Calculated properties

orthorhombic Al1 K3 P2 (Ibam, no. 72) was studied in HLE17, where its calculated bandgap equals 1.8 eV.

Within hybrid DFT (HSE06), AlAsO4 (Cmcm) (on the lattice of AlPO4) is found to have a calculated bandgap of 5.5 eV.

trigonal Rb1 S2 Sc1 (P-3m1, no. 164) was studied in RS-DDH, where its calculated bandgap equals 3.1 eV.

Within HISS, Zr4CN (I-4m2) is found to have a calculated bandgap of 0.0 eV.

Within DD-r²SCANH, RbCsMgBrCl3 (I4mm) (+1% biaxial strain in the (001) plane) is found to have a calculated bandgap of 7.8 eV.

Within hybrid DFT (HSE06), orthorhombic Cd3 Se4 Zn1 (Amm2, no. 38) (+2.4% shear strain between [010] and [100]) is found to have a calculated bandgap of 1.5 eV.

Within DFT (PBEsol), tetragonal Co1 Mo1 Ru2 (P4/mmm, no. 123) is found to have a calculated bandgap of 0.0 eV.

monoclinic Mn2 O4 V1 (C2/m, no. 12) (on the lattice of Zn2VO4) was studied in hybrid DFT (HSE06) (remark: doubtful), where its calculated bandgap equals 1.9 eV.

Within DFT-LDA, monoclinic Cu2 Ge1 Mg1 Se3 Te1 (Cm, no. 8) is found to have a calculated bandgap of 0.0 eV.

In experiments on Mg1 O1 (Fm-3m), the band gap is 8.0 eV (probably optical gap). Within TASK, Mg1 O1 is found to have a calculated bandgap of 7.5 eV.

orthorhombic Al1 As1 B1 N1 (Pmm2, no. 25) (on the lattice of AlBNP) was studied in r²SCAN+SOC, where its calculated bandgap equals 0.0 eV.

Within DFT (PBEsol), rhombohedral Al1 Ga3 Mg2 O8 (R-3m, no. 166) is found to have a calculated bandgap of 3.5 eV.

ZnZr3Ti2 (P4/mmm) (on the lattice of MgZr3Ti2) was studied in hybrid DFT (HSE06), where its calculated bandgap equals 0.0 eV.

monoclinic Rb4 S4 Se1 Te1 (Cm, no. 8) (on the lattice of Cs4TeSeS4) was studied in DD-RSH-CAM, where its calculated bandgap equals 3.2 eV.

Within r²SCAN+D3(BJ)+SOC, orthorhombic Ru1 Zr3 (Immm, no. 71) is found to have a calculated bandgap of 0.0 eV.

tetragonal Hg5 Se1 Te4 (I-4, no. 82) was studied in hybrid DFT (HSE06), where its calculated bandgap equals 0.0 eV.

Within r²SCAN-L, rhombohedral Ag3 K3 P2 (R-3m, no. 166) is found to have a calculated bandgap of 1.4 eV.

orthorhombic C1 La1 Ni2 P1 (Cmcm, no. 63) (on the lattice of LaNi2PN) was studied in optPBE-vdW, where its calculated bandgap equals 0.0 eV.

wurtzite-derived ZnSiN2 (+3.6% shear strain between [001] and [100]) was studied in MS1 (remark: doubtful: the cell may not be fully relaxed), where its calculated bandgap equals 3.6 eV.

AgInGeS4 (I-4) was studied in LC-ωPBE, where its calculated bandgap equals 7.6 eV.

tetragonal Au4 Sc1 Zn3 (P4/mmm, no. 123) was studied in hybrid DFT (HSE06), where its calculated bandgap equals 0.0 eV.

Within hybrid DFT (HSE06), OsGa (Pm-3m) (on the lattice of FeGa) is found to have a calculated bandgap of 0.0 eV.

Within DD-RSH-CAM, orthorhombic B3 P2 Sb1 (Imm2, no. 44) (+3.6% uniaxial strain along [100], other dimensions held) is found to have a calculated bandgap of 1.2 eV.

Within DFT (r2SCAN), TiSiC2 (R3m) (at 4.5 GPa) is found to have a calculated bandgap of 1.6 eV.

Within vdW-DF-cx, tetragonal Ag1 C1 Ir1 Y2 (P4/mmm, no. 123) is found to have a calculated bandgap of 0.0 eV.

Within DD-RSH-CAM, hexagonal Cl1 Mg2 N1 (P6_3/mmc, no. 194) is found to have a calculated bandgap of 4.3 eV.

Within evGW0@r²SCAN, monoclinic Br2 Cd1 I2 Pb1 (C2/m, no. 12) (+2.25% shear strain between [010] and [001]) is found to have a calculated bandgap of 4.2 eV.

Within hybrid DFT (HSE06), orthorhombic Hf2 Sn1 (Cmmm, no. 65) (+1% biaxial strain in the (100) plane) is found to have a calculated bandgap of 0.0 eV.

Within DFT-LDA, LaMnRuP2 (I-4m2) is found to have a calculated bandgap of 0.0 eV.

Within vdW-DF-cx, orthorhombic Ca2 Ni1 Pd1 Zn1 (Imm2, no. 44) (at 10 GPa) is found to have a calculated bandgap of 0.0 eV.

Within hybrid DFT (HSE06), ErAuCu4 (F-43m) (+1.2% biaxial strain in the (001) plane) is found to have a calculated bandgap of 0.0 eV.

triclinic Sb2 Se5 Si2 Te1 (P1, no. 1) (at 2 GPa) was studied in M06-SX, where its calculated bandgap equals 1.1 eV.